| Crystal | Case | Method | mag. moment on the C (atomic spheres, 3.26 fs) [μB] | mag. moment on the C (atomic spheres, 6.99 fs) [μB] | mag. moment on the C (atomic spheres, 11.15 fs) [μB] | mag. moment on the C (atomic spheres, 16.76 fs) [μB] | mag. moment on the C (atomic spheres, 23.16 fs) [μB] | mag. moment on the C (atomic spheres, 29.9 fs) [μB] |
|---|---|---|---|---|---|---|---|---|
| bare 4H-SiC(11-20) | recoil ejection of C from the surface, one trajectory with 17.77 eV imparted along the outward normal to C lying 1.56 Å below the uppermost atom and held to the surface by 4 C-Si bonds, 1.07 nm² surface cell at 0 K | r2SCAN molecular dynamics | 0.00 | 0.00 | 0.00 | 0.00 | 0.50 | 0.64 |